We ran rev-vdW-DF2 on a Pt monomer on the bare TiN(111) surface with Ti termination (remark: the program warned about an electronic state) and found that its shortest interatomic distance to Ti at the top of the lowest hopping barrier is 2.42 Å, its saddle-point height over the outermost atom of the clean surface, lowest-energy hopping path is 1.88 Å, its Bader charge in the transition state (TS) of the easiest hop is -1.11 e and its magnitude of the Hirshfeld atomic spin population N↑ − N↓ of the adatom at the easiest hop's saddle point is 0.02 μB.